* wurtzite BeS, at 1.5 GPa: r²SCAN a 3.419 Å, lattice constant c 5.639 Å, ρ 2.389 g cm⁻³, average distance from each atom to its closest neighbor 2.098 Å, minimum first-shell coordination distance d_min of S 2.098 Å, maximum first-shell S–neighbour separation r_max 2.108 Å [experiment: BeS (cubic, F-43m) at ambient pressure: density 2.36 g/cm³ (298 K)]
* In4AuNiCa2 (space group Amm2): r²SCAN a 7.681 Å, lattice constant b 4.418 Å, lattice constant c 10.63 Å, ρ 7.318 g cm⁻³, average distance from each atom to its closest neighbor 2.785 Å
* SiCN2 (space group Pmn21), +1% biaxial strain in the (001) plane: r²SCAN a 2.660 Å, lattice constant b 4.472 Å, lattice constant c 6.084 Å, ρ 3.126 g cm⁻³, average distance from each atom to its closest neighbor 1.542 Å, minimum first-shell coordination distance d_min of C 1.460 Å
* BiLi3 (space group Immm): GGA-PBEsol a 4.701 Å, lattice constant b 4.703 Å, lattice constant c 6.636 Å, ρ 5.202 g cm⁻³, average distance from each atom to its closest neighbor 2.877 Å, average distance from Bi to its 8 nearest neighbors 2.877 Å [experiment: BiLi3 (Fm-3m): density 5.06 g/cm³]
* MgCdSTe (space group Pmm2): r²SCAN (remark: doubtful: a label or description may not fit the structure that was computed) a 4.351 Å, lattice constant b 4.374 Å
* AcSCl (space group F-43m), -1% biaxial strain in the (111) plane: r²SCAN a 7.041 Å, ρ 5.607 g cm⁻³, average distance from each atom to its closest neighbor 3.039 Å, minimum first-shell coordination distance d_min of Cl 3.042 Å, maximum first-shell Cl–neighbour separation r_max 3.068 Å, lattice strain perpendicular to the (111) planes 1.189 %
* InZnTi4N2 (space group P-6m2), -1% uniaxial strain along [1-100]: r²SCAN a 3.021 Å, lattice constant c 13.67 Å, ρ 6.112 g cm⁻³, average distance from each atom to its closest neighbor 2.274 Å, minimum first-shell coordination distance d_min of N 2.067 Å, maximum first-shell N–neighbour separation r_max 2.086 Å
* ScGa2Al2N5 (space group R3m), +0.5% biaxial strain in the (0001) plane: HSE a 3.205 Å, lattice constant c 39.28 Å, ρ 4.396 g cm⁻³, average distance from each atom to its closest neighbor 1.934 Å, minimum first-shell coordination distance d_min of N 1.885 Å, maximum first-shell N–neighbour separation r_max 2.123 Å